First-principles data

1. GeBiSbSe4 in Pm, Pm order with 67% unlike pairs: rev-vdW-DF2 atomic volume 26.7 Å³/atom
2. X2-scandium oxyorthosilicate, (001) plane strained biaxially by -0.75%: PBEsol atomic volume 11.5 Å³/atom
3. Rb₂SCl₄Br₂ in I4/mmm: PET-OMat-S+D3(BJ) (machine-learned potential) atomic volume 28.5 Å³/atom
4. C₁₂H₁₂N₂S₂ in P-1, under 3 GPa pressure: SevenNet-l3i5+D3(BJ) (machine-learned potential) atomic volume 8.6 Å³/atom
5. Fe-Ir-Ga compound FeIr₂Ga₃ in P4/mmm: vdW-DF2 atomic volume 14.9 Å³/atom
6. Ni-Zn-Ag-Cu compound Ni₃ZnAg₂Cu₉ in Cm: r²SCAN atomic volume 12.2 Å³/atom
7. zirconium platinum sulfide Zr₂PtS₆ in P-31m, (0001) plane strained biaxially by -1%: r2SCAN+D3(BJ) atomic volume 21.6 Å³/atom
8. BaMgS2 in Pmmn: r²SCAN atomic volume 25.4 Å³/atom
9. Ti₂Ir₂Co₂CdGa in P-4m2: vdW-DF-C09 atomic volume 13.8 Å³/atom
10. Co-Cu-Al compound Co₅CuAl₄ in P4/mmm: r2SCAN-L atomic volume 11.3 Å³/atom
11. cesium thallium bismuth chloride Cs₂TlBiCl₆ in Fm-3m: rSCAN atomic volume 37.2 Å³/atom
12. Sn3Si3P8 in Pm: r²SCAN atomic volume 23.6 Å³/atom